We ran DFT (r2SCAN) on a (131) slab of Sn2Zr in Fddd and found that its surface energy is 1.09 J/m².